Calculated properties

binary-encounter-Bethe (BEB) theory on Hartree-Fock orbitals with an ωB97M-V threshold gives gaseous C2H3 (name: vinyl radical) a peak value of the total electron ionisation cross-section Q_ion of 5.14 Å².